r2SCAN run on monoclinic Al7BN8 [Cm], Co_{Al}, ordered alloy, Wyckoff position 4b, coordinated by 4 N at an average distance of 1.90 Å finished: number of unpaired spins in charge state +3 = 3, number of unpaired spins in charge state +2 = 0.0, number of unpaired spins in charge state 0 = 4, number of unpaired spins in charge state -1 = 3, number of unpaired spins in charge state -2 = 2, local magnetic moment on the Co atom in charge state +3, within its PAW sphere = 2.35 Bohr magnetons